Al2SSe2 (space group Cc, #9), same cell size and shape as Ga2SSe2
functional: HSE06
calculated band gap: 3.7 eV

A15 Ta3Au (space group Pm-3n), -1% biaxial strain in the (111) plane
functional: r²SCAN
calculated band gap: 0.0 eV
measured: unstrained Ta3Au (A15, Pm-3n): band gap 0 eV (a metal, no gap)

WCrSi4C6 (space group P3m1, #156)
functional: HSE06
calculated band gap: 0.0 eV

Lu3CP (space group Cmcm, #63)
functional: LDA
calculated band gap: 0.0 eV